Simulation summary

CHNH* → HCN* + H* on the Si-terminated tetragonal MoSi2(112) surface by harmonic transition-state theory on rev-vdW-DF2 (remark: this method missed its lab check on barriers) -> log10(k_f/s⁻¹) at 200 °C 3.9, log10(k_f/s⁻¹) at 300 °C 5.5, log10(k_f/s⁻¹) at 400 °C 6.7
LaNiGa2 (Cmmm), r2SCAN structure, axes a < c < b by r2SCAN + Boltzmann transport with a constant mean free path (remark: not checked against measurements) -> orbital contribution to the transverse MR ratio (3-axis avg., B·λ = 100 T·nm) 2.3 %, orbital contribution to the transverse MR ratio (3-axis avg., B·λ = 1000 T·nm) 55 %, longitudinal orbital MR ratio [ρ(B) − ρ(0)]/ρ(0) at Bℓ = 100 T nm, three-axis mean 1.3 %, longitudinal orbital MR ratio [ρ(B) − ρ(0)]/ρ(0) at Bℓ = 1000 T nm, three-axis mean 26 %
a-SiO2 with F coverage of 4.1 nm⁻², C atom (in C4H8O; bonded to H, O and C, and to O of the surface) of reacted butanal (inserted into a surface Si-O bond), 0.69 nm⁻² coverage by r2SCAN ΔSCF on r2SCAN+rVV10 geometries (remark: its lab check passed, but had no case like this; one small patch, and a learned potential made the glass; the surface is metastable, as it has a lower form; other products may be lower) -> C 1s core-level binding energy (CLBE, from the surface's pre-adsorption vacuum level, aligned to one measured peak) 294.21 eV
β-Si3N4(0001) surface terminated with 6.0 NH2 and 6.0 NH per nm², band of the N-Si stretch of SiH3 bonded to N (mixed with the Si-N stretch of NH bonded to two Si; one mode per cell) at the reacting site after the step N-H* + SiH3(NiPr2) → N-SiH3* + HNiPr2, 1.5 nm² supercell by rev-vdW-DF2 (remark: such values missed their lab check in r2SCAN+rVV10; the product may have lower forms) -> wave number (harmonic) 933 1/cm
a 6-atom Sn cluster on Mo(110), lowest form found, unreacted with the surface by PBEsol (remark: the same calculation in r2SCAN+rVV10 missed its lab check; a larger cell may hold a lower, longer shape; the program warned about an electronic state) -> E_b = (E_slab + n E_atom − E_cluster/slab)/n 4.82 eV
amorphous MoO3 with an OH density of 4.1 nm⁻², as a model of native Mo oxide, reaction O-H* + Hf(NMe2)4 → O-Hf(NMe2)3* + HNMe2 (Hf(NMe2)4 = tetrakis(dimethylamido)hafnium) at a full inhibitor layer of (dimethylamino)trimethylsilane (bound by SiMe3(NMe2) + H* → SiC3H9* + C2H7N; 2.7 per nm²), 10 Pa gas pressure, 1.46 nm² cell by transition-state theory on optB88-vdW//r2SCAN+rVV10 (remark: not checked against measurements; a surface atom is drawn up, over an unknown barrier; may be too low, as electrons probably enter the slab's coarsely sampled conduction band; one patch of a glass that a learned potential made; with estimated vibrations) -> Arrhenius-form activation energy for release of the gaseous product from the surface at 250 °C 0.74 eV, log10(k_des/s⁻¹) of the gaseous product at 250 °C 11.6
amorphous InGaZnO4 with a low mass density of 5.24 g cm⁻³, O atom (bonded to 1 In and 2 Ga at 1.82 to 2.07 Å), pristine structure from quench run 5 by HSE06 on r2SCAN geometries (remark: such values missed their lab check; a learned potential made the glass) -> ¹⁷O quadrupolar coupling constant C_Q 6.03 MHz
pristine RuAl (110) facet, N atom (in C11H22HfN3; bonded to 2 C and Hf, and to Ru of the surface) of reacted HfCp(NMe2)3 (split into C11H22HfN3 (on Al and Ru) and H (on Ru)), 1.00 nm⁻² coverage by r2SCAN ΔSCF on r2SCAN+rVV10 geometries (remark: not checked against measurements; other products may be lower) -> ΔE_B(N 1s) relative to gas-phase CpHf(NMe2)3 (N bound to 2 C and Hf), with Φ of the adsorbate-free surface added to the adsorbate's E_B 0.27 eV, initial-state part of the N 1s shift (relative to N bonded to 2 C and Hf in gaseous HfCp(NMe2)3, after adding the adsorbate-free surface's work function) 2.38 eV, final-state (screening) part of the N 1s shift (relative to N bonded to 2 C and Hf in gaseous HfCp(NMe2)3, after adding the adsorbate-free surface's work function) -2.11 eV
amorphous In-Ga oxide (In:Ga = 1:2), In atom (bonded to 6 O at 2.07 to 2.39 Å), defect-free, quenched sample 1 by r2SCAN (remark: such values missed their lab check, which had only other elements; a learned potential made the glass) -> ¹¹⁵In quadrupolar coupling constant C_Q 239 MHz, EFG asymmetry parameter η 0.72
reaction Al(C2H5)2(acac)* → Al(C2H5)(acac)* + C2H5* on Al/Ir-terminated IrAl(110), acac: acetylacetonate by rev-vdW-DF2 (remark: this method puts whole depositions too far uphill; a bond is so stretched that an adsorbate may be little more than its pieces) -> energy change of the surface reaction, each species adsorbed on its own -0.78 eV
oxygen vacancy near the a-Hf0.5Zr0.5O2/a-SiO2 interface, 0.3 Å from interface 1 in a-Hf0.5Zr0.5O2, coordinated by 1 Si and 1 Zr by HSE06 (remark: one site in one model) -> integrated spin density in charge state +1 1 μB, shortest Si-Zr distance across the vacancy in charge state +1 3.31 Å, max. Hirshfeld spin per atom (Si, q = +1) 0.51 μB
neutral Si–N hydrolysis of Si(OH)3-NH2 (Si3N4 cluster model) in water, 1 further explicit water, in pure water, associative path by r2SCAN-D4/SMD//B3LYP-D4 (remark: this method missed its lab check; ωB97M-V's Si-N barriers are far below those from measured etch rates) -> ΔG‡ at 25 °C (maximum rise in G from the reactants or any prior minimum) 47.7 kJ/mol, lg(k/s⁻¹) per bond from Eyring theory in pure H2O at 25 °C 4.4
amorphous Al2O3 with 7.2 OH per nm², reaction [CH3O3S]* + Mo(CO)6 → [CH3O3S]Mo(CO)5* + CO at a full inhibitor layer of methanesulfonic acid (bound by MeSO3H + OH* → CH3SO3* + H2O; 3.6 per nm²), 1.11 nm² cell by r2SCAN+rVV10 (remark: one patch of a glass that a learned potential made; the slab has a lower form) -> Bader charge of the reacting O atom at the transition state -1.41 e, Bader charge of the reacting Mo atom at the transition state 1.45 e, Bader charge of the reacting C atom at the transition state 1.17 e
zinc-blende ZnSe (F-43m), Hf on Zn's site by HSE06 (remark: spin-orbit coupling matters here, and is left out; less sure for a partly filled d or f shell; the host's gap may be too narrow) -> (+/2+) double donor level above the valence band 1.76 eV, (+/2+) double donor level below the conduction band 0.66 eV
free-standing (111) slab of polar orthorhombic (Pca21) HfO2 with 5 cation layers, polar direction c, 45 Å² surface cell with 1 H⁺ attached to the negative face and 1 NH2⁻ to the positive face by r2SCAN+rVV10 (remark: not checked against measurements) -> relative change in interlayer spacing from the bulk value for cation layers 1 and 2 (layer 1 at the positive face of the polarisation) 0.6 %, relative change in interlayer spacing from the bulk value for cation layers 2 and 3 (layer 1 at the positive face of the polarisation) -0.2 %, relative change in interlayer spacing from the bulk value for cation layers 3 and 4 (layer 1 at the positive face of the polarisation) 0.1 %, relative change in interlayer spacing from the bulk value for cation layers 4 and 5 (layer 1 at the positive face of the polarisation) -0.4 %
clean Si-Co-Si trilayer-terminated CoSi2(111), surface Co atom (bonded to 7 Si, and to S of the adsorbate; 0.2 Å below the adsorbate-free surface's top heavy atom) beside intact adsorbed SOCl2, 0.91 nm⁻² coverage by PBEsol ΔSCF on r2SCAN+rVV10 geometries (remark: its lab check passed, but had no case like this; its calibration, in a metal, may not carry over; at best metastable, as a reacted form is lower) -> Co 2p3/2 core-level binding energy relative to E_F (calibrated against one experimental peak) 778.70 eV